First-principles data

r²SCAN gives ScAu4Zn6 [No. 187] a N(E_F) with SOC of 0.40 per eV per atom.
r²SCAN predicts that Ca4Zn2Ga [No. 166] has a bare Drude plasma energy of 3.28 eV, an energy of the lowest plasmon mode of 9.68 eV, a −ε_1/ε_2 at 633 nm of 1.1, an opaque-surface solar absorptance α_sol of 32 %, a visible transmittance T_vis at a film thickness of 10 nm of 44 % and a hyperbolic bandwidth of 0.00 eV.